InAuO in P4/mmm by SevenNet-0 (machine-learned potential) (remark: doubtful: it relaxed to a cell whose proportions differ from the given one's by over 8%) → elastic tensor component C11 112.8 GPa, elastic tensor component C12 119.2 GPa, elastic tensor component C13 58.26 GPa, elastic tensor component C33 141.2 GPa, elastic tensor component C44 5.83 GPa
B27 titanium monosilicide, +3% uniaxial strain parallel to [010] by r2SCAN meta-GGA → N(E) within ~0.2 eV of EF 0.277 states/eV per atom, E_strain 9.329 meV atom⁻¹, applied uniaxial stress (σ > 0 for tension) 6.694 GPa
ScCu2AlO4 in P2/m by B3LYP → calculated band gap 3.91 eV
Cs2LiGaH4F2 in C2/m, +1% uniaxial strain parallel to [001] by DFT (PBEsol) → cell length a 10.61 Å, b 6.014 Å, c-axis length 5.007 Å, density 3.997 g/cc, mean nearest-neighbour (NN) spacing 2.046 Å, min. H–1NN distance 1.724 Å
HfZr3N4 in C2/m by DFT (PBEsol) → volume 11.7 Å³ per atom
OsPb in P2_13 by PET-MAD-S 1.6 (machine-learned potential) → arithmetic mean of the Voigt and Reuss shear moduli 39.60 GPa, Hill-averaged Young's modulus 108.0 GPa, elastic tensor component C11 205.5 GPa, elastic tensor component C12 94.84 GPa, elastic tensor component C44 31.59 GPa, Voigt-Reuss-Hill Poisson ratio ν_VRH 0.363
MgAlCH in P4/mmm by r2SCAN meta-GGA → E_f 0.04 eV atom⁻¹
W2SiGe3 in Amm2 by RPBE → volume 15.4 Å³ per atom
Mg2Zn4SSe5 in P3m1 by MACE-MPA-0+D3(BJ) (machine-learned potential) → elastic tensor component C44 17.32 GPa
LaPdGa6 in P4/mmm by PET-OMAD-S (machine-learned potential) → volume 18.7 Å³ per atom
Li2PbMgP2O8 in P-3, +1.6% uniaxial strain along [11-20], other dimensions held by DFT (PBE) (remark: doubtful) → harmonic average of the effective mass of holes over crystal directions 4.255 m₀
MgAg2SiTe4 in Ama2 by DFT (PBE) (remark: doubtful: it includes the strain energy of another functional's geometry) → energy difference ΔE with respect to the I-4 ordered configuration 99.58 meV atom⁻¹